Calculated properties

Crystal; Space group; Case; Method; Result
Al2GaInO6; R3, no. 146; neutral missing gallium atom, 40-atom simulation cell; DFT (PBEsol); "net spin moment of the cell 3 μB; largest spin moment on one atom 0.347 μB"
BaI2; P-62m; Se substituting for I (4-fold site), 5.56% Se; DFT (PBE); net spin moment of the cell 1 μB